Task: estimate the DFT (r2SCAN) result for the (11-20) surface of Hf2VCN2 (space group P3m1) (7.9 Å film).
Answer: electron work function 3.34 eV

Q: What does LDA+U give for the trigonal Li3SmBi2 (10-10) surface (space group P-3m1, no. 164) (film 4.1 angstroms in thickness) (remark: doubtful: it includes the strain energy of another functional's geometry)?
A: The surface energy σ is 0.83 J/m2.

Task: estimate the PET-OMat-S (machine-learned potential) result for Hf3Sc3Rh4In6 (space group Amm2).
Answer: transverse sound velocity vt of the polycrystalline aggregate 2.256 km/s and Debye temperature (elastic) 276.4 K

Q: What does rev-vdW-DF2 give for monoclinic TiMnSe4 (space group C2/m, no. 12)?
A: The formation energy per atom is -0.78 eV per atom.

Task: estimate the PBEsol+DMFT result for F substituting for O (FO) (site 1 of 3) in monoclinic MnZn2O3 (space group Cc, no. 9) (site fraction 1/18).
Answer: maximum long-time d-shell magnetic moment in the paramagnetic phase 4.831 μB and largest instantaneous d-shell magnetic moment 4.848 μB

Q: What does HSEsol give for the trigonal ScTlGeCl6 (11-20) surface (space group P312, no. 149) (film 10.0 angstroms in thickness)?
A: The computed Eg is 4.29 eV.

Q: What does DFT-PBEsol give for a neutral Ta vacancy defect (VTa) in tetragonal TaFe2Al (space group P4/mmm, no. 123) (32-site supercell, all Δμ = 0 relative to the elemental phases)?
A: The formation enthalpy is 4.39 eV.

Q: What does hybrid DFT (HSE06) give for Sc substituting for Ti (ScTi) (site 3 of 3) in trigonal Ti3CrAl2C2 (space group P3m1, no. 156) (site fraction 1/12)?
A: The substitutional energy is 0.90 eV.

Q: What does rVV10 give for the (100) surface of TiSi (space group Cmmm) (12.6 Å film) (remark: doubtful)?
A: The density of states within about 0.2 eV of the Fermi energy is 0.638 states/eV per atom.

Q: What does hybrid DFT (HSE06) give for Ir substituting for Rh (IrRh) in orthorhombic CuRhSiS4 (space group Imma, no. 74) (site fraction 1/4)?
A: The computed widest band gap in the vicinity of the Fermi level is 1.840 eV and the computed gap between the highest occupied and lowest unoccupied levels is 1.840 eV.

Task: estimate the r²SCAN-L result for La substituting for Ba (LaBa) in tetragonal BaGa4 (space group I4/mmm, no. 139) (site fraction 1/5).
Answer: density of states within about 0.4 eV of the Fermi energy 0.260 states/eV per atom

Q: What does GLLB-SC give for Zn2Cd2STe3 (space group Cmm2)?
A: The average electron effective mass is 0.10 m₀.

Q: What does DFT (r2SCAN) give for a neutral P vacancy defect (VP) (site 1 of 2) in rhombohedral In3N2P (space group R3, no. 146) (24-atom host supercell)?
A: The mean outward NN displacement Δr around the defect is -0.263 Å and the maximum atomic displacement in the host lattice is 0.326 Å.

Q: What does hybrid DFT (HSE06) give for S substituting for P (SP) (9-fold site) in hexagonal Ca2Ni12P7 (space group P-6, no. 174) (site fraction 1/14)?
A: The substitutional energy is 0.34 eV.

Q: What does DFT-PBEsol give for Sn substituting for Al (SnAl) (next to 6 Al, 3 Mo and 3 Nb) in trigonal NbMo3Al2C2 (space group P3m1, no. 156) (site fraction 1/8)?
A: The substitutional energy is 0.66 eV.

Task: estimate the hybrid DFT (HSE06) result for a neutral Zn interstitial (Zn_{i}) in hexagonal Pt2Zn3Sn2 (space group P63/mmc, no. 194) (42-atom host supercell).
Answer: density of states within about 0.4 eV of the Fermi energy 0.209 states/eV per atom

Task: estimate the HSEsol result for MoCrAs4 (space group Cm).
Answer: density of states within about 0.4 eV of the Fermi energy 0.169 states/eV per atom

Task: estimate the hybrid DFT (HSE06) result for a neutral Ti-on-P antisite in ScTiP (space group P4/nmm) (48-atom cell).
Answer: density of states within about 0.4 eV of the Fermi energy 0.619 states/eV per atom

Task: estimate the DFT (r2SCAN) result for the orthorhombic scandium(III) selenide (001) surface (space group Fddd, no. 70) (film 22.8 angstroms in thickness).
Answer: IP 5.45 eV

Task: estimate the hybrid DFT (HSE06) result for rock-salt cadmium selenide (remark: doubtful: the average over energy may be far from the value at the Fermi level itself, and can even change the other way).
Answer: density of states within about 0.4 eV of the Fermi energy 0.124 states/eV per atom

Q: What does PET-OMat-S (machine-learned potential) give for rhombohedral HgSnBi2 (space group R-3m, no. 166) (remark: doubtful: it relaxed to a cell whose proportions differ from the given one's by over 8%)?
A: The bulk elastic modulus is 38 GPa.

Task: estimate the rev-vdW-DF2 result for ReSeTe (space group P-1) (remark: doubtful: it includes the strain energy of another functional's geometry).
Answer: formation energy per atom -0.12 eV per atom

Q: What does HSEsol give for the monoclinic Cs5H4Br (110) surface (space group C2/m, no. 12) (film 13.0 angstroms in thickness)?
A: The IP is 3.58 eV.

Q: What does HSE06+D3(BJ) give for Nb substituting for Zr (NbZr) (site 3 of 3) in trigonal Zr3SSe3Te2 (space group P3m1, no. 156) (site fraction 1/12) (remark: doubtful: it includes the strain energy of another functional's geometry)?
A: The substitutional energy is 2.79 eV.